DFT results

DFT-r2SCAN run on CuNi in Pm-3m (remark: doubtful) finished: near-Fermi-level density of states (DOS, window half-width ≈ 0.2 eV) = 1.143 states/eV per atom, spin polarisation near the Fermi level = -74.25 %
DFT (LDA) run on ordered Hf0.25Zr0.75N in P-6m2, -2.25% biaxial (0001) strain at constant perpendicular cell length (remark: doubtful: the k-mesh, or the interpolation on it, may be too coarse) finished: near-Fermi-level density of states (DOS, window half-width ≈ 0.2 eV) = 0.284 states/eV per atom
revPBE run on Pb2Ti2Ca in P4/nmm finished: near-Fermi-level density of states (DOS, window half-width ≈ 0.2 eV) = 1.628 states/eV per atom
DFT-PBEsol run on Ag3Cu3Sn2 in Pm, +2% uniaxial strain along [001], other dimensions held finished: near-Fermi-level density of states (DOS, window half-width ≈ 0.2 eV) = 0.258 states/eV per atom, energy difference ΔE with respect to the unstrained lattice = 2.182 meV per atom, uniaxial stress (+ tensile, − compressive) = 2.363 GPa
DFT-r2SCAN run on NiNbGe2Si2 in C2 finished: near-Fermi-level density of states (DOS, window half-width ≈ 0.2 eV) = 0.673 states/eV per atom
DFT (LDA) run on GaNiPdCu in F-43m finished: near-Fermi-level density of states (DOS, window half-width ≈ 0.2 eV) = 0.544 states/eV per atom, average v_F = 5.537 10⁵ m/s
DFT-PBEsol run on Co3Ti3Ge2Si in P-62m finished: near-Fermi-level density of states (DOS, window half-width ≈ 0.2 eV) = 0.847 states/eV per atom, spin polarisation near the Fermi level = 2.72 %, largest atomic spin magnetic moment = 0.071 μ_B
DFT-r2SCAN run on SnPd in Pnma, under biaxial strain of -1% in the (100) plane finished: near-Fermi-level density of states (DOS, window half-width ≈ 0.2 eV) = 0.224 states/eV per atom, average of the two in-plane principal stresses (tension taken as positive) = -0.978 GPa
optB86b-vdW run on Hg3PbSeTe3 in P4/mmm, at 1.5 GPa (remark: doubtful) finished: near-Fermi-level density of states (DOS, window half-width ≈ 0.2 eV) = 0.446 states/eV per atom
DFT-PBEsol run on MoTi in Cmmm, applied [100]–[010] shear of +3.38% finished: near-Fermi-level density of states (DOS, window half-width ≈ 0.2 eV) = 1.140 states/eV per atom, average v_F = 4.612 10⁵ m/s, energy difference ΔE with respect to the unstrained lattice = 2.798 meV per atom, tangential stress = 1.752 GPa
DFT-PBEsol run on B2 AlIr in Pm-3m (remark: doubtful) finished: near-Fermi-level density of states (DOS, window half-width ≈ 0.2 eV) = 0.258 states/eV per atom
DFT-PBE run on hcp Ru in P63/mmc, +0.75% biaxial strain in the (10-10) plane finished: near-Fermi-level density of states (DOS, window half-width ≈ 0.2 eV) = 0.858 states/eV per atom, average v_F = 6.195 10⁵ m/s, energy difference ΔE with respect to the unstrained lattice = 3.076 meV per atom, average of the two in-plane principal stresses (tension taken as positive) = 4.870 GPa